Calculated properties

1. amorphous In-Zn oxide (In:Zn = 1:2), O atom (bonded to 2 In and 2 Zn; to 2 In and 3 Zn without the defect; 1.97 Å from the defect) at interstitial H (charge +1; as a hydroxyl; nearest metals Zn at 2.5 Å, Zn at 2.5 Å, Zn at 2.7 Å, Zn at 2.7 Å and In at 2.8 Å): LAK on r2SCAN geometries (remark: such values missed their lab check; a learned potential made the glass) electric quadrupole coupling constant C_Q of the O-17 nucleus -2.01 MHz